Calculated properties

At the PET-OMat-S (machine-learned potential) level, monoclinic AuBa4Cu2 (C2/m, #12) shows a ΔHf of -0.17 eV/atom.
At the r²SCAN-L level, YbCuSb2 (P4/nmm) (remark: doubtful: it includes the strain energy of another functional's geometry) shows a ΔHf of -0.55 eV/atom.